Relaxed structures from a DFT study of a Ga vacancy near the interface of Al2O3 on In0.5Ga0.5As(110)

They can include metastable forms and reference structures, such as a clean host or a free molecule. Learned potentials proposed many of the starting structures, and made any amorphous part.

A periodic cell (Al120As108Ga59H8In48O180, charge -3), relaxed in HSE06:
523
Lattice="11.849 12.4576 0 -11.849 12.4576 0 0.4713 -0.3127 30.4117" pbc="T T T"
As 1.638 4.105 0.17
As 1.625 8.208 0.205
As 7.372 8.239 0.171
As -4.479 8.251 0.177
As 1.639 16.555 0.181
As 1.632 20.66 0.214
As -10.224 12.409 0.342
As 1.623 12.397 0.324
As -4.017 16.591 0.428
As 7.813 16.571 0.414
Ga 3.089 6.162 0.5
Ga 3.092 18.611 0.517
Ga -2.949 6.431 0.649
Ga 9.089 14.332 0.609
Ga -2.747 14.362 0.628
Ga -2.92 18.896 0.626
Ga -2.892 10.023 0.709
Ga 8.957 10.017 0.681
As -4.08 12.277 0.826
As 7.756 12.259 0.829
Ga -9.119 10.271 0.854
Ga 2.73 10.27 0.86
Ga -9.105 14.524 0.889
Ga 2.735 14.515 0.899
H -3.265 12.291 2.105
H 8.567 12.273 2.111
In 0.215 4.103 2.376
In 0.269 8.194 2.448
In 0.23 16.569 2.388
In -5.782 8.19 2.468
In 6.078 8.186 2.466
In -11.691 12.336 2.516
In 0.177 12.334 2.514
In -5.724 16.602 2.494
In 6.118 16.59 2.492
In 0.275 20.658 2.457
As -1.373 2.007 2.627
As 4.445 6.145 2.585
As -1.417 6.175 2.559
As -7.432 10.236 2.627
As -1.399 10.222 2.64
As 4.419 10.227 2.636
As -1.353 14.467 2.631
As 4.459 14.543 2.637
As -7.384 14.554 2.628
As -1.407 18.638 2.555
As 4.448 18.599 2.599
As -1.407 22.676 2.626
In -5.998 12.377 2.69
In 5.85 12.371 2.707
As 1.678 4.089 4.594
Ga -2.825 6.154 4.638
As -4.229 8.213 4.594
As 1.729 8.189 4.626
As 7.619 8.211 4.6
As -10.139 12.372 4.644
As 1.721 12.365 4.646
Ga -2.848 14.446 4.648
As -4.192 16.536 4.619
As 1.688 16.548 4.605
As 7.649 16.53 4.62
Ga -2.815 18.618 4.637
As 1.728 20.65 4.64
Ga 3.122 6.121 4.665
Ga -8.788 10.281 4.71
Ga -2.861 10.283 4.657
Ga 3.072 10.273 4.726
Ga 8.99 10.281 4.654
As -4.255 12.373 4.668
As 7.589 12.368 4.688
Ga 8.994 14.441 4.667
Ga -8.791 14.481 4.701
Ga 3.062 14.479 4.716
Ga 3.124 18.583 4.678
In 0.092 4.057 6.692
As -1.498 6.138 6.725
As 4.445 6.127 6.737
In -5.813 8.206 6.699
In 0.1 8.211 6.678
In 6.044 8.203 6.716
As -7.401 10.293 6.741
As -1.492 10.297 6.708
In 0.115 12.369 6.72
As -1.489 14.439 6.719
In -5.794 16.523 6.715
In 0.102 16.525 6.699
In 6.045 16.512 6.715
As -1.494 18.6 6.731
As 4.448 18.585 6.749
In 0.096 20.676 6.697
As -1.498 22.76 6.71
In 0.102 24.836 6.724
As -1.51 1.983 6.758
As 4.453 10.286 6.768
In -5.822 12.383 6.775
In 6.033 12.379 6.811
As -7.418 14.462 6.761
As 4.426 14.451 6.78
As 1.649 4.057 8.803
Ga -2.878 6.124 8.808
Ga 3.04 6.125 8.786
As -4.235 8.211 8.785
As 1.679 8.21 8.761
As 7.618 8.216 8.805
Ga -8.807 10.291 8.788
Ga -2.87 10.293 8.776
Ga 3.069 10.281 8.838
Ga 8.982 10.304 8.792
As -10.173 12.376 8.812
As -4.233 12.375 8.839
As 1.685 12.356 8.809
Ga -2.852 14.443 8.808
Ga -8.811 14.455 8.835
As -4.222 16.515 8.807
As 1.666 16.519 8.803
As 7.606 16.504 8.812
Ga -2.859 18.603 8.829
Ga 3.037 18.597 8.793
As 1.669 20.675 8.785
As 7.598 12.369 8.891
Ga 3.042 14.444 8.865
Ga 8.98 14.427 8.879
As 4.427 6.124 10.818
In 0.068 8.199 10.833
As -7.431 10.293 10.824
As -1.521 10.29 10.83
As 4.397 18.591 10.845
As -1.523 22.768 10.84
In 0.064 4.021 10.919
As -1.526 6.112 10.884
In -5.859 8.2 10.858
In 6.025 8.207 10.91
As 4.445 10.291 10.885
In -5.864 12.386 10.908
In 0.1 12.359 10.905
In 11.933 12.372 10.914
As -1.495 14.444 10.877
As 4.381 14.413 10.947
As -7.455 14.451 10.912
In -5.828 16.509 10.893
In 0.091 16.527 10.916
In 5.965 16.484 10.873
As -1.505 18.606 10.91
In 0.078 20.704 10.887
As -1.554 1.968 11.001
In 6.044 12.378 11.04
Ga -2.981 10.313 12.837
Ga -2.97 6.077 12.927
Ga 3.058 6.108 12.872
As -4.29 8.181 12.946
As 1.702 8.189 12.856
Ga -8.786 10.296 12.897
Ga 8.976 10.39 12.933
Ga -2.889 14.445 12.945
Ga 2.995 18.647 12.892
As 1.69 4.022 12.978
As 7.617 8.253 12.974
Ga 3.126 10.244 12.994
As -10.197 12.346 13.013
As 1.721 12.314 12.957
As -4.299 12.409 12.989
Ga -8.8 14.399 13.027
As -4.254 16.535 12.987
As 1.704 16.526 12.98
As 7.511 16.475 12.98
Ga -2.896 18.628 12.998
As 1.63 20.717 12.979
Ga 8.812 14.336 13.084
Ga 3.067 14.42 13.101
As 7.433 12.323 13.229
In -0.04 8.189 14.791
As -1.607 10.249 14.824
As -1.491 6.031 14.91
As 4.408 6.202 14.917
As -7.306 10.357 14.871
In 0.001 12.291 14.921
As -1.397 14.462 14.925
In 5.75 16.455 14.941
In -5.897 8.169 15.04
In 11.714 12.205 14.987
As 4.272 18.615 14.983
In -0.071 20.914 15.037
In 0.133 3.971 15.095
In 5.998 8.307 15.05
As 9.988 10.308 15.114
As 4.459 10.405 15.063
As -7.41 14.429 15.12
In -5.909 16.533 15.051
In 0.118 16.577 15.062
As -1.489 18.649 15.051
As -1.542 1.956 15.2
As 4.432 14.254 15.193
In -5.657 12.416 15.28
In 6.487 12.27 16.089
Ga 2.617 6.398 16.596
Ga 2.732 9.942 16.734
Ga -8.842 10.298 16.76
Ga 2.539 18.869 16.768
Ga -2.94 10.261 16.894
As -10.207 12.387 16.923
As -4.024 16.24 16.912
Ga -2.748 6.11 17.007
As 1.622 12.236 16.969
Ga 2.791 14.439 17.036
Ga -9.034 14.506 17.011
As 7.404 16.778 17.023
Ga -2.949 18.422 17.044
As -4.273 8.101 17.137
As 1.059 8.189 17.063
Ga -2.414 14.258 17.162
As 1.366 20.94 17.188
As 1.567 4.268 17.266
As 7.357 7.866 17.296
As -4.071 12.413 17.395
As 1.393 16.673 17.357
Ga 9.891 14.332 17.669
H 6.452 17.609 17.838
H -7.848 10.431 17.996
O 3.552 6.69 18.247
H 3.413 9.517 18.224
H -4.772 16.276 18.226
O -1.467 22.587 18.222
O -1.542 9.979 18.268
O -1.227 15.213 18.386
O 3.599 19.005 18.364
O -0.602 2.868 18.538
Al 9.027 9.195 18.534
As 7.706 14.933 18.535
O -1.805 5.531 18.815
O -1.967 18.04 18.827
O 3.337 13.94 18.908
O -8.429 13.957 18.905
O 10.535 13.006 19.014
Al -0.695 16.811 18.976
O -1.475 12.895 19.081
O -6.851 16.6 19.122
Al -0.36 4.534 19.17
Al -0.893 11.332 19.185
O 5.074 16.401 19.24
Al 10.994 11.321 19.255
Al -9.711 12.6 19.291
Al 2.071 12.599 19.31
Al 3.827 5.395 19.378
Al 3.825 8.023 19.382
O 5.788 11.928 19.52
Al 3.932 17.687 19.472
Al -4.803 8.432 19.599
O -6.676 9.011 19.562
O 5.173 9.152 19.626
O 7.835 10.134 19.617
Al 3.872 20.274 19.573
Al 6.918 8.56 19.701
Al -2.127 9.107 19.711
O -3.819 9.872 19.685
O 0.835 23.652 19.732
O -3.071 7.649 19.796
O 0.73 11.148 19.755
O -3.118 20.354 19.762
Al -0.771 14.256 19.92
Al -0.564 1.869 20.048
Al -7.806 15.22 19.969
O -5.583 11.593 20.055
Al 4.022 15.098 20.066
O 2.809 4.167 20.211
Al -2.822 6.017 20.197
O 1.016 13.81 20.228
Al -2.867 18.72 20.211
O 1.171 1.341 20.339
O 2.239 8.358 20.298
Al -6.974 10.604 20.306
Al 4.824 10.773 20.303
O -8.614 11.3 20.258
O 3.116 11.287 20.26
O 2.872 16.527 20.291
O 0.707 5.696 20.386
O 4.529 6.66 20.425
O -5.88 14.821 20.401
Al 6.46 16.355 20.414
Al -5.574 16.553 20.362
O 2.359 20.855 20.395
O -4.47 5.456 20.499
Al 1.85 10.088 20.515
O -4.505 17.957 20.504
O 0.858 18.197 20.538
O 4.597 18.967 20.523
Al 6.294 13.096 20.617
O -0.975 16.063 20.649
Al 1.917 22.592 20.568
O -0.601 8.514 20.675
Al -3.757 11.215 20.747
Al -5.538 13.173 20.725
O -0.863 3.64 20.783
O -1.807 10.716 20.757
Al 0.78 7.403 20.866
O 10.224 10.902 20.88
Al 8.476 11.077 20.921
O 5.783 14.758 20.933
O 8.019 12.837 21.056
O -3.815 13.002 21.102
Al 0.927 19.839 21.061
O -0.535 20.778 21.127
O -5.101 7.977 21.379
O 6.735 7.993 21.426
Al 1.689 4.631 21.489
Al 5.902 6.4 21.541
Al 1.766 17.09 21.541
Al -5.82 6.321 21.579
O -1.205 13.681 21.692
O 10.65 13.682 21.677
O 3.452 14.427 21.656
O -8.253 14.674 21.666
Al 1.93 1.8 21.835
O -2.016 5.941 21.846
Al 1.761 14.22 21.754
O -2.02 18.461 21.797
O -6.419 17.039 21.859
O 5.625 17.024 21.94
Al -0.687 9.943 21.956
O 5.305 12.701 22.015
Al -0.657 22.366 22.027
O 1.163 9.935 22.142
O -6.847 10.204 22.094
O 5.033 10.197 22.063
O -6.593 12.905 22.063
Al 8.951 13.86 22.142
Al -1.66 4.207 22.244
Al -2.86 13.907 22.217
Al -1.654 16.735 22.154
O 1.238 22.468 22.193
O -4.086 10.51 22.388
O 1.189 3.221 22.528
Al -5.374 9.266 22.535
O 7.841 10.453 22.463
O 1.138 15.669 22.488
Al 6.478 9.289 22.569
O -3.124 15.643 22.574
O 8.722 15.602 22.582
O 2.639 5.464 22.706
O 0.576 7.063 22.682
Al 4.919 14.367 22.769
O 2.752 17.868 22.776
Al -1.107 19.769 22.818
O 1.361 12.948 22.945
O 0.714 19.502 22.868
Al -1.213 7.153 22.97
Al 11.479 12.908 23.036
O -10.409 12.994 22.986
Al -6.999 14.456 22.982
O 5.18 6.64 23.133
Al -0.428 12.879 23.053
O -1.423 8.875 23.185
Al -7.071 11.628 23.216
Al 4.778 11.571 23.229
O 5.268 19.101 23.155
Al 4.346 5.061 23.307
O -0.839 11.236 23.278
Al 4.484 17.479 23.325
O 11.102 11.292 23.374
O -1.397 21.423 23.355
O -0.712 4.391 23.709
Al 1.949 9.665 23.69
O -2.914 12.919 23.696
O 8.944 12.926 23.658
O -0.736 16.82 23.651
Al 1.993 22.122 23.747
O 2.884 8.193 23.83
O 6.487 14.384 23.82
Al 1.973 6.632 23.898
Al -3.887 11.405 23.934
O -5.381 14.452 23.88
O 4.341 15.825 23.923
O 2.957 20.66 23.895
Al 7.977 11.429 24
O -7.549 15.906 24.027
Al 2.084 19.051 23.971
O -8.616 10.926 24.143
O 3.203 10.882 24.094
O -7.738 13.224 24.146
O 4.134 13.176 24.085
Al -4.236 15.793 24.082
Al 7.563 15.76 24.074
O -5.662 8.773 24.186
O 6.129 8.754 24.189
O -5.585 11.715 24.186
O 6.265 11.654 24.206
Al 0.451 15.458 24.23
O -0.656 1.599 24.338
Al 0.49 3.009 24.279
Al 4.53 7.672 24.386
Al 2.383 13.035 24.407
O -0.677 14.018 24.364
Al 4.597 20.118 24.405
Al -9.474 13.026 24.502
O -1.653 19.184 24.488
O -1.715 6.708 24.598
Al -1.132 10.044 24.583
O -4.934 17.223 24.644
O 6.845 17.171 24.687
Al -1.071 22.582 24.679
O 3.615 6.043 24.894
O 0.695 9.697 24.899
O 2.078 14.7 24.899
O 3.723 18.491 24.938
O 2.085 2.25 24.968
O -2.977 10.301 24.953
O 8.92 10.384 25.027
O 0.759 22.211 24.982
Al -0.564 17.846 25.139
Al -0.598 5.346 25.238
Al 6.004 13.169 25.173
Al -2.342 13.761 25.205
Al 9.522 13.781 25.161
Al -5.827 13.158 25.253
O -3.029 15.394 25.329
O 8.812 15.405 25.312
O 0.918 6.411 25.373
Al 3.725 15.247 25.449
O 0.998 18.834 25.423
Al -8.131 15.268 25.555
O 0.269 3.859 25.835
O 0.263 16.326 25.773
Al -5.249 8.527 25.895
Al 6.561 8.501 25.895
Al 3.305 11.016 25.924
O -4.121 12.949 25.946
O 7.716 12.948 25.901
O -4.302 7.006 26.049
Al -8.491 11.027 25.974
O 2.067 12.275 25.972
O -4.282 19.481 26.008
Al -2.518 19.507 26.006
Al -2.554 7.033 26.133
O -6.968 8.188 26.134
O 4.827 8.169 26.118
O -9.727 12.287 26.071
O 4.898 11.41 26.302
O -6.895 11.478 26.328
O -6.823 14.274 26.33
O 5.009 14.251 26.274
Al -4.972 17.796 26.267
Al 6.854 17.773 26.304
O -1.067 10.316 26.363
O -1.03 22.801 26.48
Al 3.81 5.637 26.623
O 3.023 4.01 26.724
O -1.623 5.659 26.739
Al 0.66 9.947 26.749
O 3.039 16.438 26.661
O -1.601 18.136 26.662
Al 3.841 18.061 26.66
O 2.515 9.711 26.805
Al -2.847 10.114 26.776
Al 8.989 10.096 26.803
O 10.104 13.896 26.819
Al 0.718 22.405 26.815
O -4.679 9.831 26.93
O 7.141 9.8 26.931
O -1.764 13.881 26.858
O 2.581 22.176 26.86
O 5.403 5.482 27.065
Al 1.195 6.819 27.123
Al -2.859 15.525 27.123
Al 8.995 15.502 27.116
Al 1.353 16.132 27.135
Al 1.238 19.261 27.147
Al 1.35 3.676 27.223
O 5.417 17.915 27.167
O -2.369 20.811 27.199
O -2.386 8.372 27.262
O 2.908 6.972 27.422
Al 3.743 8.577 27.496
O -4.099 16.788 27.466
O 7.763 16.768 27.471
O 2.955 19.419 27.452
Al 3.8 21.021 27.521
O 0.312 8.276 27.568
O 0.352 20.72 27.589
Al -6.06 10.745 27.697
Al 5.743 10.719 27.672
Al -3.902 12.82 27.704
Al 1.766 12.81 27.72
Al 7.895 12.8 27.663
O 0.964 1.989 27.803
Al -10.042 12.802 27.831
O 0.95 14.459 27.75
O 0.763 5.27 27.934
O 0.517 11.487 27.919
O 0.783 17.697 27.923
O -2.75 11.487 27.962
O 9.05 11.486 27.962
Al 4.946 13.669 28.018
O 0.569 23.931 27.982
Al -6.858 13.688 28.079
Al -0.752 1.855 28.195
O 6.268 12.335 28.248
O 3.374 13.029 28.228
Al -0.75 14.339 28.201
O 8.052 14.439 28.228
Al -0.968 17.677 28.25
O -1.435 3.505 28.282
Al -0.975 5.204 28.323
O -5.533 12.352 28.297
O -8.426 13.056 28.309
O -3.789 14.468 28.252
O -1.441 15.984 28.261
O -7.053 9.577 28.495
O 4.743 9.563 28.485
Al -1.175 8.251 28.6
Al -1.177 20.694 28.551
Al 10.736 11.466 28.689
Al -1.1 11.498 28.758
Al -4.868 15.799 28.835
Al 6.962 15.766 28.814
O 5.441 15.022 28.957
O -6.387 15.057 29.003
O -1.33 6.598 29.326
O -1.332 19.047 29.285
O 10.702 13.154 29.442
O -1.283 22.258 29.422
O -1.253 9.82 29.459
O -1.129 13.191 29.469
H 4.625 5.856 29.754
H 4.638 18.306 29.78
